Computed values

MgZn3S2Te2 (Pm) by PET-OMat-S (machine-learned potential) -> arithmetic mean of the Voigt and Reuss shear moduli 22.26 GPa, Young's modulus (Voigt–Reuss–Hill average) 57.78 GPa, Poisson's ratio (Voigt–Reuss–Hill average) 0.298